Simulation summary

Within r²SCAN, Zn2GeO4 [P4122] is found to have an E$_{form}$ of -1.75 eV per atom.